Computed values

| Crystal | Space group | Case | Theory | Remark | Result |
|---|---|---|---|---|---|
| triclinic C7H5NS5 | P-1, no. 2 | ε_[100] = -0.5%, uniaxial | r2SCAN+D4 | doubtful | directionally averaged hole effective mass (harmonic mean) 1.716 m0 |
| tetragonal AgScOSe | P4/nmm, no. 129 | - | GGA-PBEsol | doubtful | directionally averaged hole effective mass (harmonic mean) 0.538 m0 |
| monoclinic AgAuAl2O4 (silver gold aluminum oxide) | C2, no. 5 | - | rev-vdW-DF2 | doubtful | directionally averaged hole effective mass (harmonic mean) 1.843 m0 |
| K2ZnSnSe4 | I-42m | - | GGA-PBEsol | - | directionally averaged hole effective mass (harmonic mean) 0.770 m0; Hill shear modulus 14.36 GPa; VRH Young's modulus 36.00 GPa; c11 42.20 GPa; c12 13.89 GPa |
| hafnon (hafnium silicate) | - | uniaxially strained by +1% along [001], zero transverse strain | r²SCAN | doubtful: two programs disagree under PBEsol | directionally averaged hole effective mass (harmonic mean) 2.212 m0 |
| monoclinic SbSe2 | C2/m, no. 12 | - | r2SCAN+D3(BJ) | - | directionally averaged hole effective mass (harmonic mean) 0.250 m0 |
| monoclinic C2I4O2Pt2 | C2/c, no. 15 | (001) biaxial strain, ε_∥ = -2.25%, ε_⊥ = 0 | r2SCAN+D3(BJ) | doubtful | directionally averaged hole effective mass (harmonic mean) 2.046 m0 |
| monoclinic AlGa5P2Sb4 | C2, no. 5 | (001) in-plane biaxial strain of -2.4% | r²SCAN | - | directionally averaged hole effective mass (harmonic mean) 0.153 m0; strain energy per atom 10.66 meV atom⁻¹; avg. in-plane stress (+ = tension) -2.814 GPa |
| monoclinic HfZrMo4O16 (hafnium zirconium molybdenum oxide) | C2, no. 5 | at 10 gigapascals | GLLB-SC | - | directionally averaged hole effective mass (harmonic mean) 2.224 m0 |
| tetragonal SnCs2Cl2At2 | I4/mmm, no. 139 | - | mTASK | - | directionally averaged hole effective mass (harmonic mean) 0.369 m0 |
| C2H12F6N6Ti | C2/m | +2.4% biaxial strain in the (001) plane, other dimensions held | r2SCAN+rVV10 | doubtful | directionally averaged hole effective mass (harmonic mean) 2.314 m0 |
| monoclinic CsRbK4I6 (cesium rubidium potassium iodide) | C2/m, no. 12 | - | BEEF-vdW | - | directionally averaged hole effective mass (harmonic mean) 1.234 m0 |